Relaxed structures from a DFT study of an O vacancy in a stack of monoclinic HfO2(010) between TiN(001) electrodes with 7.5 more O per nm²

They can include metastable forms and reference structures, such as a clean host or a free molecule. Learned potentials proposed many of the starting structures, and made any amorphous part.

A periodic cell (Hf56N60O127Ti60), relaxed in r2SCAN:
303
Lattice="10.59 0 0 3.6134 10.0883 0 0.1705 -0.6816 30.7804" pbc="T T T"
Ti 12.86 8.456 0.033
Ti 1.555 4.167 0.112
Ti 3.921 5.909 0.111
Ti 3.353 1.707 0.22
N 10.136 4.594 0.202
N 8.38 7.257 0.162
N 10.749 8.87 0.224
N 9.561 0.389 0.345
N 1.25 2.148 0.319
N 7.753 2.992 0.301
N 3.64 3.814 0.268
N 6.016 5.358 0.255
N 12.485 6.362 0.259
N 4.301 7.976 0.316
N 5.356 1.368 0.363
N 6.631 9.714 0.354
Ti 8.369 7.201 2.084
Ti 10.073 4.683 2.193
N 0.969 0.026 2.349
Ti 9.498 0.45 2.331
N 7.439 0.869 2.271
Ti 5.406 1.294 2.342
N 3.316 1.716 2.349
Ti 1.217 2.137 2.348
Ti 7.749 2.96 2.282
N 1.563 4.245 2.255
N 8.075 5.101 2.255
Ti 6.045 5.498 2.257
N 3.954 5.919 2.273
Ti 12.454 6.357 2.289
N 10.403 6.76 2.342
Ti 4.3 8.013 2.341
N 12.796 8.437 2.311
Ti 10.711 8.871 2.285
Ti 6.645 9.649 2.343
N 9.794 2.559 2.363
N 5.699 3.395 2.363
Ti 3.67 3.826 2.355
N 6.347 7.58 2.37
N 8.688 9.271 2.354
Ti 3.33 1.724 4.446
Ti 12.129 4.264 4.405
N 10.103 4.67 4.431
Ti 3.948 5.924 4.441
Ti 10.401 6.769 4.447
Ti 12.775 8.425 4.443
N 10.736 8.849 4.45
Ti 0.952 0.042 4.482
N 9.487 0.458 4.465
Ti 7.433 0.875 4.468
N 5.382 1.297 4.483
N 1.257 2.147 4.459
Ti 9.778 2.595 4.452
N 7.747 2.992 4.474
Ti 5.716 3.415 4.48
N 3.631 3.826 4.457
Ti 8.078 5.088 4.47
N 6.022 5.495 4.457
N 12.462 6.35 4.459
N 8.379 7.174 4.479
Ti 6.354 7.583 4.504
N 4.268 8.022 4.462
Ti 8.697 9.245 4.476
N 6.635 9.702 4.479
N 12.136 4.272 6.542
N 8.08 5.078 6.548
N 12.797 8.429 6.543
N 8.694 9.268 6.544
N 0.961 0.046 6.59
Ti 9.475 0.459 6.595
Ti 5.361 1.294 6.646
N 3.301 1.747 6.567
Ti 1.242 2.202 6.6
N 9.793 2.581 6.568
N 5.687 3.412 6.604
Ti 3.598 3.842 6.561
Ti 6.025 5.508 6.616
N 3.941 5.932 6.618
N 10.415 6.733 6.627
Ti 4.229 8.02 6.566
Ti 6.664 9.702 6.614
N 7.423 0.877 6.685
Ti 7.773 2.976 6.665
Ti 12.452 6.334 6.651
N 6.335 7.601 6.663
Ti 10.737 8.862 6.69
Ti 10.11 4.656 6.825
Ti 8.408 7.158 6.789
N 9.51 0.366 8.584
N 5.22 1.431 8.595
N 1.251 2.194 8.586
N 3.577 3.911 8.586
N 4.248 8.03 8.632
N 10.865 8.78 8.593
N 6.614 9.725 8.617
N 7.719 2.992 8.673
N 5.998 5.508 8.673
N 12.475 6.387 8.692
N 8.339 7.043 8.716
Ti 0.932 0.078 8.763
N 10.13 4.658 8.776
Ti 5.683 3.397 8.889
Ti 3.95 5.911 8.887
Ti 6.26 7.645 8.888
Ti 7.525 0.811 9.003
Ti 3.187 1.953 9.157
Ti 12.836 8.373 9.231
Ti 10.395 6.862 9.293
Ti 9.71 2.604 9.5
Ti 12.165 4.154 9.452
Ti 8.008 5.095 9.566
Ti 8.337 9.841 9.687
O 6.461 0.32 10.464
O 1.096 0.383 10.519
O 8.67 1.285 10.607
O 2.751 3.062 10.672
O 5.602 3.283 10.674
O 3.767 0.849 10.787
O 10.914 3.083 10.821
O 3.944 5.856 10.823
O 11.319 7.81 10.813
O 6.06 7.924 10.812
O 9.336 6.173 10.868
O 8.627 3.728 10.975
O 11.975 5.3 11.004
O 13.657 8.397 10.997
O 6.916 5.515 11.073
O 8.544 8.596 11.106
Hf 4.809 9.105 11.913
Hf 5.181 4.75 11.974
Hf 10.274 4.708 11.967
Hf 10.257 9.149 12.032
Hf 12.856 6.807 12.112
Hf 7.576 7.068 12.183
Hf 2.956 1.948 12.356
Hf 8.293 2.113 12.372
O 6.778 0.862 13.018
O 1.452 0.767 13.054
O 4.406 3.263 13.266
O 11.355 5.881 13.313
O 6.083 5.974 13.315
O 9.716 3.293 13.425
O 3.457 5.694 13.446
O 3.664 8.24 13.449
O 6.339 8.428 13.392
O 11.654 8.35 13.398
O 1.812 3.235 13.517
O 7.049 3.355 13.47
O 8.729 5.744 13.468
O 9.013 8.289 13.502
O 9.362 0.83 13.62
O 4.088 0.817 13.679
Hf 11.002 1.933 14.414
Hf 5.688 1.965 14.391
Hf 4.904 7.009 14.536
Hf 10.222 6.971 14.538
Hf 3.043 4.208 14.87
Hf 8.335 4.234 14.896
Hf 7.573 9.272 14.885
Hf 12.869 9.259 14.857
O 0.355 0.234 15.58
O 5.668 0.258 15.579
O 4.696 5.311 15.666
O 9.977 5.316 15.705
O 4.268 2.838 15.949
O 1.615 2.835 16.006
O 6.916 2.849 15.969
O 9.564 2.839 15.99
O 3.465 7.883 16.045
O 6.124 7.913 15.966
O 11.427 7.909 15.966
O 8.765 7.89 16.06
O 8.301 0.258 16.335
O 7.365 5.349 16.288
O 12.667 5.333 16.273
O 3.003 0.259 16.356
Hf 5.702 4.232 17.035
Hf 10.188 9.296 17.041
Hf 10.997 4.221 17.051
Hf 4.887 9.292 17.055
Hf 3.006 1.976 17.467
Hf 8.308 1.972 17.463
Hf 7.481 7.024 17.491
Hf 12.775 7.01 17.489
O 1.293 0.919 18.173
O 6.591 0.917 18.172
O 5.773 5.945 18.199
O 11.076 5.944 18.207
O 4.433 3.36 18.508
O 9.732 3.362 18.524
O 1.792 3.359 18.643
O 7.088 3.368 18.605
O 3.619 8.405 18.552
O 6.268 8.406 18.603
O 8.919 8.418 18.558
O 11.565 8.403 18.606
O 8.427 5.956 18.941
O 3.934 0.918 18.964
O 9.239 0.916 18.956
O 3.119 5.946 18.953
Hf 5.65 1.976 19.628
Hf 10.951 1.977 19.645
Hf 4.838 7.017 19.629
Hf 10.135 7.03 19.634
Hf 3.07 4.233 20.088
Hf 8.357 4.241 20.061
Hf 7.544 9.281 20.07
Hf 12.828 9.289 20.069
O 10.94 0.249 20.757
O 5.636 0.265 20.769
O 4.781 5.315 20.787
O 10.084 5.311 20.795
O 6.916 2.863 21.122
O 6.109 7.882 21.117
O 11.399 7.883 21.132
O 9.561 2.847 21.151
O 1.619 2.856 21.183
O 4.275 2.85 21.177
O 3.458 7.9 21.216
O 8.757 7.902 21.21
O 8.256 0.258 21.526
O 7.429 5.318 21.533
O 2.999 0.247 21.554
O 12.745 5.289 21.584
Hf 5.734 4.273 22.223
Hf 10.996 4.257 22.221
Hf 4.893 9.261 22.218
Hf 10.164 9.29 22.248
Hf 8.254 1.985 22.62
Hf 3.012 1.948 22.67
Hf 7.492 7.045 22.686
Hf 12.773 7.051 22.659
O 1.292 0.882 23.337
O 6.578 0.907 23.405
O 5.806 5.945 23.474
O 11.138 5.893 23.464
O 9.699 3.351 23.633
O 4.46 3.371 23.659
O 8.914 8.422 23.746
O 7.07 3.361 23.774
O 6.291 8.439 23.752
O 11.558 8.405 23.756
O 3.641 8.464 23.768
O 1.783 3.252 23.973
O 8.511 5.923 24.037
O 3.957 0.938 24.143
O 9.215 0.87 24.051
O 3.199 6.058 24.113
Hf 10.804 1.894 24.708
Hf 10.134 7.021 24.82
Hf 5.654 1.999 24.891
Hf 4.899 7.151 24.879
Hf 3.187 4.323 25.074
Hf 8.321 4.267 25.212
Hf 12.795 9.229 25.311
Hf 7.466 9.382 25.354
O 10.708 0.412 26.055
O 5.464 0.372 26.179
O 9.653 2.967 26.224
O 11.474 7.82 26.247
O 6.946 2.88 26.311
O 4.246 3.001 26.258
O 9.792 5.525 26.292
O 4.479 5.597 26.284
O 8.774 7.973 26.3
O 6.075 8.145 26.258
O 7.178 5.381 26.43
O 12.47 4.69 26.51
O 3.501 8.002 26.451
O 8.072 0.272 26.609
O 2.696 0.6 26.635
Hf 10.219 9.123 27.336
Hf 4.863 9.423 27.434
Hf 8.326 2.034 27.689
Hf 10.833 4.231 27.745
Hf 5.72 4.488 27.679
Hf 2.794 6.373 27.712
Hf 8.283 6.547 27.782
Hf 3.292 2.128 27.944
O 9.964 2.636 28.647
O 5.043 2.801 28.711
O 11.689 5.76 28.659
O 9.983 7.512 28.731
O 1.865 3.211 28.801
O 6.583 5.986 28.75
O 7.32 3.42 28.909
O 9.252 5.096 28.894
O 4.052 5.307 28.851
O 7.712 8.187 28.908
O 0.558 0.408 29.006
O 13.145 7.856 29.013
O 6.341 -0.138 29.099
O 5.284 8.309 29.054
O 3.421 0.703 29.211
O 8.571 0.726 29.179
Ti 10.575 6.301 30.192
Ti 6.39 7.248 30.246
Ti 10.046 1.605 30.296
Ti 8.891 8.686 30.268
Ti 5.865 2.771 30.484
Ti 8.265 4.272 30.489
Ti 1.134 -0.616 30.551
Ti 7.569 0.223 30.684

A periodic cell (Hf56N60O127Ti60), relaxed in HSE06:
303
Lattice="10.59 0 0 3.6134 10.0883 0 0.1705 -0.6816 30.7804" pbc="T T T"
Ti 1.591 4.101 0.109
Ti 12.965 8.471 0.07
N 10.188 4.433 0.244
Ti 3.994 5.873 0.201
N 8.464 7.371 0.183
N 10.779 8.909 0.228
Ti 3.372 1.748 0.29
N 7.759 2.981 0.324
N 3.681 3.811 0.299
N 6.083 5.304 0.287
N 12.595 6.35 0.329
N 4.36 7.989 0.347
N 9.598 0.39 0.371
N 5.392 1.372 0.4
N 1.304 2.151 0.35
N 6.684 9.728 0.382
Ti 8.433 7.217 2.062
Ti 10.096 4.662 2.164
N 8.14 5.095 2.24
Ti 9.544 0.466 2.343
N 7.483 0.875 2.284
Ti 7.791 2.915 2.318
N 1.609 4.249 2.282
Ti 6.115 5.517 2.318
N 4.002 5.925 2.285
Ti 12.491 6.349 2.251
N 12.854 8.424 2.325
N 1.021 0.016 2.359
Ti 5.443 1.293 2.361
N 3.375 1.703 2.372
Ti 1.267 2.115 2.42
N 9.83 2.55 2.383
N 5.744 3.376 2.406
Ti 3.738 3.835 2.396
N 10.461 6.734 2.364
N 6.407 7.584 2.378
Ti 4.338 8.023 2.376
Ti 10.783 8.896 2.36
N 8.727 9.287 2.391
Ti 6.706 9.605 2.388
Ti 3.361 1.781 4.446
Ti 1.575 4.212 4.418
N 10.156 4.656 4.426
N 6.077 5.486 4.447
Ti 4.008 5.863 4.425
Ti 10.445 6.786 4.447
Ti 12.792 8.445 4.446
Ti 0.98 0.106 4.482
N 9.534 0.454 4.472
Ti 7.49 0.831 4.48
N 5.442 1.298 4.49
N 1.307 2.154 4.475
Ti 9.861 2.585 4.451
N 7.793 2.998 4.479
Ti 5.773 3.454 4.496
N 3.68 3.821 4.473
Ti 8.114 5.113 4.476
N 12.512 6.354 4.461
N 8.432 7.172 4.475
Ti 6.435 7.54 4.52
N 4.328 8.015 4.469
N 10.781 8.835 4.468
Ti 8.78 9.206 4.486
N 6.681 9.709 4.484
Ti 3.65 3.856 6.543
N 12.186 4.277 6.531
N 8.143 5.084 6.519
Ti 4.231 8.034 6.516
N 8.732 9.276 6.538
N 1.018 0.027 6.58
Ti 9.531 0.494 6.602
N 3.369 1.733 6.557
Ti 1.295 2.186 6.552
N 9.837 2.579 6.57
N 5.733 3.402 6.591
Ti 6.075 5.537 6.555
N 3.978 5.941 6.615
Ti 12.496 6.292 6.643
N 10.47 6.715 6.61
N 12.862 8.412 6.551
Ti 10.821 8.866 6.603
Ti 6.738 9.659 6.594
N 7.472 0.88 6.701
Ti 5.394 1.309 6.679
Ti 7.839 2.962 6.676
N 6.397 7.602 6.662
Ti 10.159 4.641 6.824
Ti 8.49 7.13 6.826
N 9.567 0.369 8.561
N 5.261 1.44 8.577
N 1.331 2.189 8.562
N 7.753 3.069 8.641
N 3.616 3.913 8.56
N 4.31 8.025 8.595
N 10.961 8.771 8.577
N 6.655 9.748 8.592
Ti 1.006 0.1 8.734
N 6.051 5.506 8.672
N 12.497 6.372 8.691
N 8.398 7.01 8.692
N 10.187 4.63 8.762
Ti 5.752 3.436 8.851
Ti 3.994 5.92 8.879
Ti 6.251 7.607 8.856
Ti 7.57 0.68 8.962
Ti 3.221 2.02 9.114
Ti 12.967 8.359 9.117
Ti 10.495 6.887 9.301
Ti 12.177 4.185 9.433
Ti 9.694 2.624 9.512
Ti 8.03 5.135 9.551
Ti 4.694 -0.214 9.704
O 6.471 0.263 10.416
O 1.12 0.363 10.489
O 8.652 1.295 10.563
O 2.746 3.083 10.637
O 5.629 3.29 10.624
O 3.784 0.905 10.757
O 10.91 3.079 10.79
O 3.942 5.843 10.799
O 9.329 6.155 10.829
O 6.046 7.911 10.787
O 11.252 7.778 10.869
O 13.644 8.376 10.92
O 8.636 3.72 10.95
O 11.958 5.297 10.978
O 6.93 5.505 11.059
O 8.501 8.607 11.085
Hf 5.182 4.734 11.933
Hf 10.254 4.707 11.948
Hf 4.784 9.089 11.88
Hf 10.215 9.143 12.027
Hf 12.82 6.826 12.091
Hf 7.542 7.072 12.165
Hf 2.909 1.958 12.331
Hf 8.261 2.11 12.342
O 1.408 0.769 13.02
O 6.737 0.873 12.982
O 4.375 3.266 13.233
O 11.321 5.891 13.287
O 6.042 5.981 13.279
O 9.684 3.287 13.403
O 3.411 5.705 13.442
O 3.615 8.235 13.407
O 6.294 8.428 13.374
O 11.609 8.357 13.403
O 1.782 3.226 13.51
O 7.024 3.346 13.454
O 8.704 5.741 13.454
O 8.964 8.279 13.487
O 9.319 0.835 13.609
O 4.04 0.827 13.663
Hf 10.966 1.926 14.399
Hf 5.65 1.965 14.371
Hf 4.858 7.004 14.511
Hf 10.184 6.966 14.525
Hf 12.829 9.264 14.848
Hf 3.011 4.216 14.856
Hf 8.305 4.232 14.88
Hf 7.532 9.277 14.87
O 0.318 0.231 15.564
O 5.627 0.257 15.556
O 4.664 5.311 15.648
O 9.943 5.313 15.691
O 4.231 2.846 15.936
O 6.083 7.916 15.949
O 1.576 2.839 15.997
O 9.525 2.843 15.981
O 6.878 2.854 15.954
O 3.424 7.889 16.027
O 8.723 7.899 16.05
O 11.386 7.91 15.962
O 2.962 0.257 16.348
O 8.257 0.256 16.327
O 7.329 5.344 16.279
O 12.631 5.328 16.269
Hf 5.666 4.233 17.025
Hf 10.96 4.221 17.046
Hf 4.851 9.291 17.047
Hf 10.146 9.298 17.032
Hf 2.963 1.975 17.458
Hf 8.265 1.971 17.454
Hf 7.439 7.021 17.479
Hf 12.732 7.008 17.48
O 1.255 0.918 18.166
O 6.55 0.919 18.162
O 5.735 5.946 18.19
O 11.041 5.944 18.202
O 4.393 3.354 18.501
O 9.691 3.356 18.519
O 3.577 8.397 18.543
O 1.752 3.35 18.642
O 7.048 3.361 18.6
O 6.226 8.398 18.596
O 8.876 8.413 18.552
O 11.522 8.398 18.601
O 9.201 0.915 18.95
O 8.387 5.957 18.936
O 3.895 0.919 18.96
O 3.081 5.946 18.951
Hf 5.605 1.972 19.626
Hf 10.906 1.972 19.644
Hf 4.795 7.012 19.627
Hf 10.091 7.03 19.63
Hf 3.029 4.234 20.087
Hf 8.314 4.244 20.057
Hf 7.501 9.283 20.068
Hf 12.786 9.289 20.067
O 10.893 0.246 20.755
O 5.588 0.263 20.765
O 4.735 5.313 20.788
O 10.035 5.312 20.792
O 6.87 2.87 21.122
O 6.065 7.889 21.116
O 11.355 7.888 21.128
O 1.573 2.862 21.188
O 4.229 2.856 21.184
O 9.516 2.855 21.151
O 3.413 7.905 21.219
O 8.712 7.908 21.211
O 8.207 0.259 21.525
O 7.383 5.316 21.538
O 2.952 0.247 21.559
O 12.695 5.286 21.586
Hf 5.691 4.274 22.231
Hf 10.947 4.263 22.221
Hf 4.85 9.263 22.223
Hf 10.121 9.292 22.249
Hf 8.204 1.984 22.622
Hf 2.964 1.946 22.68
Hf 7.446 7.041 22.691
Hf 12.728 7.043 22.665
O 1.244 0.885 23.339
O 6.529 0.912 23.405
O 5.761 5.947 23.477
O 11.088 5.895 23.466
O 9.656 3.344 23.636
O 4.417 3.37 23.674
O 8.869 8.415 23.747
O 11.514 8.4 23.747
O 7.029 3.362 23.783
O 6.243 8.432 23.758
O 3.591 8.454 23.774
O 1.744 3.244 24.002
O 9.164 0.872 24.061
O 8.46 5.924 24.06
O 3.15 6.047 24.131
O 3.906 0.941 24.161
Hf 10.755 1.895 24.716
Hf 10.081 7.029 24.828
Hf 5.611 2.007 24.903
Hf 4.842 7.145 24.888
Hf 3.149 4.315 25.107
Hf 8.285 4.263 25.231
Hf 12.745 9.23 25.315
Hf 7.409 9.382 25.367
O 10.668 0.404 26.057
O 5.409 0.38 26.185
O 9.634 2.98 26.236
O 11.388 7.877 26.225
O 6.931 2.877 26.318
O 4.203 2.981 26.276
O 9.762 5.534 26.329
O 4.458 5.583 26.307
O 8.718 7.977 26.313
O 6.001 8.158 26.255
O 7.171 5.376 26.48
O 3.436 7.983 26.467
O 8.039 0.284 26.636
O 12.455 4.701 26.562
O 2.665 0.576 26.699
Hf 10.162 9.161 27.333
Hf 4.8 9.417 27.455
Hf 8.325 2.039 27.709
Hf 5.721 4.504 27.736
Hf 10.814 4.258 27.8
Hf 2.815 6.335 27.775
Hf 8.287 6.535 27.812
Hf 3.298 2.099 27.991
O 9.973 2.635 28.65
O 5.052 2.804 28.73
O 11.709 5.75 28.737
O 10.02 7.522 28.684
O 6.595 6.012 28.797
O 1.884 3.206 28.861
O 7.327 3.411 28.93
O 4.092 5.302 28.894
O 7.751 8.215 28.927
O 0.598 0.44 29.043
O 9.251 5.109 28.967
O 6.359 -0.143 29.135
O 13.194 7.837 29.06
O 5.316 8.357 29.081
O 8.592 0.739 29.212
O 3.507 0.713 29.28
Ti 10.545 6.509 30.146
Ti 6.385 7.317 30.24
Ti 10.089 1.605 30.315
Ti 8.818 8.805 30.314
Ti 5.869 2.756 30.506
Ti 1.181 -0.564 30.605
Ti 8.249 4.181 30.554
Ti 7.605 0.215 30.697

A periodic cell (Hf56N60O127Ti60), relaxed in HSE06:
303
Lattice="10.59 0 0 3.6134 10.0883 0 0.1705 -0.6816 30.7804" pbc="T T T"
Ti 3.87 5.968 0.141
Ti 12.864 8.449 0.062
Ti 1.575 4.13 0.161
N 10.105 4.434 0.249
N 8.408 7.364 0.176
N 10.746 8.872 0.243
Ti 3.26 1.63 0.272
N 7.674 2.971 0.29
N 3.575 3.806 0.337
N 6.034 5.294 0.27
N 12.482 6.35 0.281
N 4.279 7.96 0.339
N 9.514 0.391 0.367
N 5.309 1.312 0.402
N 1.244 2.113 0.356
N 6.606 9.705 0.375
Ti 10.009 4.669 2.137
Ti 8.373 7.21 2.055
Ti 6.053 5.528 2.233
N 0.931 0.021 2.346
Ti 9.485 0.429 2.338
N 7.416 0.842 2.278
Ti 5.387 1.216 2.341
N 5.658 3.381 2.329
N 12.12 4.22 2.272
N 8.053 5.098 2.269
N 3.947 5.893 2.273
Ti 12.423 6.315 2.343
N 12.776 8.43 2.338
Ti 10.691 8.882 2.299
N 3.284 1.71 2.377
Ti 1.168 2.15 2.396
N 9.78 2.516 2.392
Ti 7.693 2.915 2.353
Ti 3.689 3.8 2.408
N 10.375 6.731 2.357
N 6.33 7.553 2.384
Ti 4.267 7.98 2.385
N 8.672 9.257 2.377
Ti 6.614 9.635 2.414
Ti 12.078 4.279 4.398
N 10.08 4.652 4.43
Ti 10.391 6.725 4.448
Ti 12.747 8.363 4.446
N 10.717 8.817 4.446
Ti 0.943 -0.03 4.482
N 9.454 0.434 4.466
Ti 7.407 0.897 4.475
N 5.362 1.278 4.489
Ti 3.333 1.634 4.455
N 1.239 2.116 4.463
Ti 9.715 2.623 4.452
N 7.728 2.985 4.469
Ti 5.723 3.365 4.459
N 3.595 3.814 4.453
Ti 8.059 5.046 4.466
N 6.001 5.468 4.453
Ti 3.923 5.964 4.456
N 12.434 6.335 4.461
N 8.355 7.162 4.487
Ti 6.359 7.613 4.492
N 4.252 8.01 4.457
Ti 8.649 9.234 4.489
N 6.615 9.674 4.489
N 9.784 2.551 6.538
Ti 3.607 3.817 6.533
N 12.108 4.25 6.536
N 8.056 5.07 6.519
Ti 4.196 7.985 6.518
N 12.785 8.421 6.526
N 8.685 9.244 6.545
N 0.932 0.036 6.587
Ti 9.485 0.443 6.585
N 3.276 1.738 6.555
Ti 1.222 2.226 6.577
Ti 7.723 2.939 6.596
N 5.66 3.404 6.587
Ti 6 5.497 6.629
N 3.93 5.908 6.624
Ti 12.429 6.284 6.571
N 10.385 6.708 6.618
N 6.318 7.567 6.647
Ti 6.639 9.7 6.564
N 7.407 0.843 6.689
Ti 5.329 1.268 6.667
Ti 10.719 8.865 6.668
Ti 10.078 4.633 6.833
Ti 8.404 7.133 6.807
N 9.495 0.364 8.558
N 5.169 1.444 8.571
N 1.251 2.191 8.555
N 7.692 2.967 8.648
N 3.538 3.892 8.554
N 5.987 5.476 8.628
N 4.243 8.018 8.616
N 10.882 8.742 8.559
N 6.605 9.7 8.601
Ti 0.923 0.025 8.728
N 12.442 6.345 8.688
N 8.313 6.991 8.688
N 10.11 4.623 8.751
Ti 3.895 5.929 8.825
Ti 5.705 3.378 8.865
Ti 6.202 7.652 8.885
Ti 7.552 0.764 8.957
Ti 3.132 1.986 9.118
Ti 12.871 8.352 9.182
Ti 10.461 6.884 9.251
Ti 12.137 4.183 9.423
Ti 9.678 2.603 9.504
Ti 8.01 5.134 9.549
Ti 8.284 9.866 9.696
O 6.452 0.285 10.391
O 1.064 0.363 10.47
O 8.652 1.291 10.582
O 2.705 3.055 10.632
O 5.586 3.307 10.633
O 3.737 0.868 10.759
O 10.882 3.09 10.784
O 3.911 5.854 10.786
O 9.327 6.173 10.816
O 11.302 7.798 10.807
O 6.041 7.928 10.792
O 8.614 3.731 10.95
O 11.955 5.285 10.98
O 6.914 5.534 11.03
O 13.648 8.389 10.966
O 8.524 8.609 11.076
Hf 10.248 4.724 11.941
Hf 5.163 4.778 11.926
Hf 4.79 9.12 11.888
Hf 10.25 9.155 11.998
Hf 12.849 6.805 12.074
Hf 7.569 7.08 12.164
Hf 2.955 1.975 12.342
Hf 8.297 2.12 12.354
O 1.445 0.792 13.013
O 6.767 0.879 12.966
O 4.417 3.284 13.236
O 11.341 5.902 13.273
O 6.069 5.994 13.268
O 9.724 3.304 13.406
O 3.454 5.71 13.43
O 8.727 5.754 13.448
O 3.657 8.252 13.43
O 6.335 8.441 13.375
O 11.639 8.372 13.388
O 1.827 3.238 13.522
O 7.07 3.346 13.475
O 9.004 8.293 13.471
O 9.361 0.847 13.617
O 4.084 0.842 13.669
Hf 11.007 1.943 14.407
Hf 5.695 1.977 14.376
Hf 4.906 7.023 14.517
Hf 10.225 6.987 14.518
Hf 12.873 9.268 14.842
Hf 3.059 4.225 14.862
Hf 8.35 4.241 14.887
Hf 7.578 9.288 14.868
O 0.366 0.242 15.563
O 5.68 0.266 15.553
O 4.713 5.323 15.646
O 9.993 5.326 15.684
O 4.281 2.857 15.939
O 1.626 2.852 16.003
O 6.927 2.865 15.964
O 9.576 2.855 15.983
O 3.473 7.9 16.034
O 6.132 7.929 15.95
O 8.771 7.912 16.045
O 11.434 7.921 15.955
O 8.309 0.266 16.331
O 12.681 5.343 16.27
O 7.378 5.36 16.281
O 3.014 0.27 16.35
Hf 5.717 4.247 17.029
Hf 11.01 4.238 17.046
Hf 4.9 9.306 17.049
Hf 10.2 9.311 17.032
Hf 3.016 1.987 17.464
Hf 8.318 1.98 17.459
Hf 7.492 7.036 17.483
Hf 12.786 7.021 17.484
O 1.309 0.931 18.168
O 6.604 0.93 18.165
O 5.789 5.96 18.191
O 11.092 5.958 18.201
O 4.448 3.366 18.505
O 9.746 3.368 18.519
O 3.633 8.41 18.547
O 1.807 3.364 18.646
O 7.102 3.374 18.602
O 6.282 8.412 18.599
O 8.932 8.425 18.552
O 11.577 8.41 18.602
O 8.443 5.971 18.938
O 3.95 0.933 18.966
O 9.257 0.928 18.954
O 3.135 5.959 18.954
Hf 5.664 1.986 19.631
Hf 10.963 1.986 19.648
Hf 4.852 7.026 19.632
Hf 10.147 7.043 19.634
Hf 3.089 4.247 20.091
Hf 8.371 4.257 20.058
Hf 7.559 9.297 20.072
Hf 12.846 9.3 20.071
O 5.65 0.275 20.769
O 10.953 0.259 20.759
O 4.795 5.326 20.788
O 10.095 5.324 20.793
O 6.933 2.882 21.12
O 9.577 2.868 21.15
O 6.125 7.902 21.119
O 11.416 7.898 21.133
O 1.635 2.875 21.192
O 4.292 2.872 21.193
O 3.473 7.917 21.223
O 8.773 7.922 21.215
O 8.269 0.269 21.528
O 7.441 5.333 21.537
O 3.016 0.26 21.564
O 12.759 5.3 21.591
Hf 5.756 4.288 22.235
Hf 11.01 4.279 22.222
Hf 4.913 9.274 22.227
Hf 10.185 9.301 22.252
Hf 8.276 1.995 22.624
Hf 3.029 1.961 22.687
Hf 7.506 7.057 22.696
Hf 12.793 7.054 22.674
O 1.314 0.895 23.341
O 6.601 0.921 23.408
O 11.151 5.908 23.47
O 5.82 5.962 23.482
O 9.727 3.353 23.633
O 4.49 3.378 23.69
O 7.098 3.378 23.765
O 6.31 8.446 23.764
O 8.934 8.43 23.756
O 11.578 8.41 23.757
O 3.66 8.462 23.779
O 1.824 3.255 24.011
O 9.236 0.884 24.063
O 8.523 5.937 24.056
O 3.212 6.059 24.144
O 3.975 0.958 24.167
Hf 10.83 1.908 24.716
Hf 10.143 7.035 24.836
Hf 5.69 2.008 24.897
Hf 4.912 7.16 24.905
Hf 3.238 4.331 25.122
Hf 8.344 4.279 25.23
Hf 12.813 9.237 25.32
Hf 7.482 9.404 25.374
O 10.731 0.424 26.069
O 5.484 0.382 26.191
O 9.718 3 26.225
O 11.467 7.852 26.243
O 7.021 2.855 26.272
O 4.328 3.033 26.335
O 9.805 5.54 26.326
O 4.51 5.616 26.323
O 8.781 7.983 26.328
O 6.074 8.193 26.264
O 7.204 5.375 26.471
O 3.51 8.017 26.478
O 8.092 0.265 26.622
O 12.52 4.696 26.556
O 2.734 0.639 26.692
Hf 10.229 9.145 27.35
Hf 4.89 9.461 27.461
Hf 8.406 2.039 27.664
Hf 10.874 4.247 27.784
Hf 5.785 4.466 27.76
Hf 2.846 6.375 27.752
Hf 8.32 6.533 27.818
Hf 3.37 2.155 28.021
O 10.04 2.62 28.646
O 11.729 5.781 28.681
O 10.012 7.525 28.726
O 7.482 3.505 28.75
O 6.624 5.997 28.801
O 5.124 2.795 28.863
O 1.915 3.221 28.86
O 4.092 5.297 28.899
O 7.734 8.207 28.927
O 9.335 5.135 28.982
O 6.362 -0.161 29.146
O 0.558 0.389 29.055
O 13.154 7.851 29.06
O 5.276 8.305 29.071
O 8.575 0.76 29.196
O 3.427 0.709 29.259
Ti 10.568 6.395 30.155
Ti 6.377 7.304 30.237
Ti 10.091 1.58 30.297
Ti 8.855 8.718 30.304
Ti 8.193 4.126 30.465
Ti 1.095 -0.644 30.614
Ti 7.574 0.242 30.675
Ti 5.687 2.728 30.751
